According to PBE, rocksalt zinc monoxide (Fm-3m, cubic) (biaxially strained by -2% in the (110) plane) has a static relative permittivity of 27.7. Experimentally, unstrained ZnO (P63mc) has a static permittivity of 8.8 (longitudinal-mode transducer).